Simulation summary

We ran DFT-r2SCAN on InGaZnO₄ (R3m) containing 1.4×10²¹ cm⁻³ of Se_Ga defects (11.1% of Ga sites) (Ga/Zn layer-ordered crystal, periodic neutral dopants on Cs sites, pristine r2SCAN cell, no SOC) (remark: not checked against measurements; another form is close in energy, and other methods may prefer it) and found that its mean energy of the majority-spin Se p level in the conduction band (above the valence band edge) is 4.37 eV, its bottom of the majority-spin Se p level in the conduction band (above the valence band edge) is 4.13 eV, its top of the majority-spin Se p level in the conduction band (above the valence band edge) is 4.58 eV, its filling of the majority-spin Se p level in the conduction band is 0.0 % and its share on Se of the majority-spin Se p level in the conduction band is 35 %.